amorphous hydrogenated silicon carbonitride (a-SiCN:H) containing 39 at.% hydrogen (Si36N22C28H54 model), reaction Si-N + H2 → Si-H + H-N of one molecule with one Si-N bond, at one 1.78 Å bond picked as typical, with the attacked Si bonded to 3 N and 1 C, and the leaving N to 3 Si at angles of 120° and 125° to the bond
functional: r²SCAN on r²SCAN+rVV10 geometries
remark: barely checked against measurements; the glass is a bond-switching model; other bonds change too; probably about 0.2 eV too low, to judge by coupled cluster on molecules; the highest of 3 saddles; a higher saddle may lie on the way
transition-state energy (relative to the free gas and the empty glass): 2.35 eV
activation barrier (from the molecule's lowest state beside the bond): 2.33 eV

amorphous SiO2 with 4.1 OH/nm², reaction O-H* + HfCl4 → O-HfCl3* + HCl at a full inhibitor layer of butylphosphonic acid (bound by BuPO3H2 + OH* → PC4H10O3* + H2O; 3.4 per nm²), 1.45 nm² cell
functional: HSE06-D3(BJ)//r²SCAN+rVV10
remark: not checked against measurements; an unconfirmed saddle; one patch of a glass that a learned potential made; the slab has a lower form
transition-state energy (relative to the separated reactants): 0.54 eV
activation barrier (from the adsorbed state): 2.56 eV
shift of the transition-state energy by the inhibitor (inhibited less uninhibited surface, each at its best site): 1.27 eV